Simulation summary

Formula	Space group	System	Functional	Remark	ΔE_f [eV]
orthorhombic Fe3PtPd2	Pmmm	neutral iron-on-platinum antisite defect (FePt), 36-atom cell, from the pure elements	SOGGA	doubtful: it includes the strain energy of another functional's geometry	1.10
trigonal La3Cu8Zn	P3m1	neutral lanthanum vacancy (VLa) (next to 12 Cu and 4 La), 36-atom cell, from the pure elements	r2SCAN	-	0.55